At the r²SCAN+rVV10 level, the reaction Zn-O + H2O → Zn-OH + H-O of one molecule with one Zn-O bond in amorphous-phase Zn2SiO4 (at one 2.09 Å bond picked for a low product, with the attacked Zn bonded to 4 O, and the leaving O to 1 Si and 2 Zn at angles of 97° and 137° to the bond) (remark: a learned potential made the glass; a higher saddle may lie on the way) shows a calculated HOMO–LUMO gap of the transition-state cell at Γ of 2.78 eV.

According to PBE0-D3(BJ) on r²SCAN+rVV10 geometries, the reaction Si-N + HBr → Si-Br + H-N of one molecule with one Si-N bond in a-SiCN:H with 39 at.% H (modeled as Si36N22C28H54) (at one 1.79 Å bond picked for a low product, with the attacked Si bonded to 4 N, and the leaving N to 3 Si at angles of 112° and 127° to the bond) (remark: the glass is a bond-switching model) has a calculated Γ-point band gap of the cell before the molecule is introduced of 5.46 eV, a calculated E_g (supercell, Γ, pre-reaction complex) of 5.46 eV, a calculated HOMO–LUMO gap of the transition-state cell at Γ of 5.27 eV and a calculated E_g (supercell, Γ, product state) of 5.48 eV.

According to r²SCAN+rVV10, the reaction Si-O + H2O → Si-OH + H-O of one molecule with one Si-O bond in organosilicate glass (SiCOH) with CH3/Si = 1/3 (Si30C10O55H30 model) (at one 1.62 Å bond picked for a low transition state, with the attacked Si bonded to 4 O, and the leaving O to 2 Si at an angle of 122° to the bond) (remark: the glass is a bond-switching model) has a calculated Γ-point band gap of the cell before the molecule is introduced of 6.27 eV, a calculated E_g (supercell, Γ, pre-reaction complex) of 5.99 eV, a calculated HOMO–LUMO gap of the transition-state cell at Γ of 6.16 eV and a calculated E_g (supercell, Γ, product state) of 6.28 eV.

According to r²SCAN+rVV10, the reaction S-S + HF → S-F + H-S of one molecule with one S-S bond in amorphous-phase GeS2 (at one 2.06 Å bond picked for a low transition state, with the attacked S bonded to 2 S, and the leaving S to 1 S and 1 Ge at an angle of 96° to the bond) (remark: a learned potential made the glass) has a calculated Γ-point band gap of the cell before the molecule is introduced of 1.96 eV, a calculated E_g (supercell, Γ, pre-reaction complex) of 1.98 eV, a calculated HOMO–LUMO gap of the transition-state cell at Γ of 1.83 eV and a calculated E_g (supercell, Γ, product state) of 1.92 eV.

According to PBE0-D3(BJ) on r²SCAN+rVV10 geometries, the reaction Si-CH3 + H2 → Si-H + CH4 of one molecule with one Si-CH3 bond in organosilicate glass (SiCOH) with two methyl groups to three Si (modelled as Si27C18O45H54) (at one 1.83 Å bond picked as typical, with the attacked Si bonded to 3 O and 1 C, and the leaving C to 3 H and 1 Si at angles of 109°, 111° and 112° to the bond) (remark: the glass is a bond-switching model) has a calculated Γ-point band gap of the cell before the molecule is introduced of 7.97 eV, a calculated E_g (supercell, Γ, pre-reaction complex) of 8.04 eV, a calculated HOMO–LUMO gap of the transition-state cell at Γ of 6.63 eV and a calculated E_g (supercell, Γ, product state) of 8.03 eV.

At the r²SCAN+rVV10 level, the reaction Ti-O + H2O → Ti-OH + H-O of one molecule with one Ti-O bond in amorphous TiSi2O6 (at one 1.79 Å bond picked as typical, with the attacked Ti bonded to 4 O, and the leaving O to 1 Si and 1 Ti at an angle of 165° to the bond) (remark: a learned potential made the glass) shows a calculated Γ-point band gap of the cell before the molecule is introduced of 3.67 eV and a calculated E_g (supercell, Γ, pre-reaction complex) of 3.74 eV.

According to PBE0-D3(BJ) on r²SCAN+rVV10 geometries, the reaction Si-O + NH3 → Si-NH2 + H-O of one molecule with one Si-O bond in organosilicate glass (SiCOH) with CH3/Si = 1 (Si22C22O33H66 model) (at one 1.62 Å bond picked as typical, with the attacked Si bonded to 3 O and 1 C, and the leaving O to 2 Si at an angle of 150° to the bond) (remark: the glass is a bond-switching model) has a calculated Γ-point band gap of the cell before the molecule is introduced of 7.60 eV, a calculated E_g (supercell, Γ, pre-reaction complex) of 7.03 eV, a calculated HOMO–LUMO gap of the transition-state cell at Γ of 6.81 eV and a calculated E_g (supercell, Γ, product state) of 6.95 eV.

At the r²SCAN+rVV10 level, the reaction Ti-O + H2O → Ti-OH + H-O of one molecule with one Ti-O bond in amorphous SrTiO3 (at one 1.8 Å bond picked for a low transition state, with the attacked Ti bonded to 5 O, and the leaving O to 1 Ti and 3 Sr at angles of 94°, 105° and 156° to the bond) (remark: a learned potential made the glass; the molecule splits at another bond first; the attacked bond doesn't fully break) shows a calculated E_g (supercell, Γ, product state) of 3.54 eV.